cubic Rb2SiF6: theory against experiment

Density. Calculations give 3.32 g/cm³ with HSE06 and 3.225 g/cm³ with PBE. In the lab it is 3.332 g/cm³ (293 K), 3.33 g/cm³, 3.3383 g/cm³ (293 K) and 3.34 g/cm³.